Simulation summary

Compound & Symmetry & Case & Theory & Remark & Result \\
\hline
Al2TaNbO8 & Cm & (010) in-plane biaxial strain of +1% & PBE & doubtful & hole effective mass (harmonic mean over directions) 2.992 m_e \\
Sr4ZrTi3O12 & Pmmm & (010) in-plane biaxial strain of +1% & r²SCAN0 & - & theoretical direct gap Eg,dir 4.568 eV \\
PbC5 & P3m1 & - & PET-MAD-S 1.6 (machine-learned potential) & - & formation energy per atom 1.4 eV per atom \\
Cd2SeTe & P3m1 & - & BLYP & doubtful: the gap is so narrow that the bands may be crossed or inverted & theoretical bandgap 0.0 eV \\